Formula	Method	Shortest interatomic distance to Pt at the equilibrium adsorption site (lowest in energy) [Å]	Height above the topmost atom of the clean surface at the most stable adsorption site [Å]	Bader charge at the preferred adsorption site [e]	Magnitude of the Hirshfeld atomic spin population N↑ − N↓ of the adatom at the minimum-energy site [μ_B]	ΔE_hcp-fcc [eV]
single Ru atom adsorbed on the Pt(111) surface at a biaxial tensile strain of 1.5%	DFT-PBEsol	2.39	1.55	0.41	1.79	0.188